DFT results

When In₄Sn₂GaBi [P4̄m2] is calculated with GAM, the electronic DOS in a window of about ±0.4 eV centered on the Fermi energy is 0.497 states/eV per atom.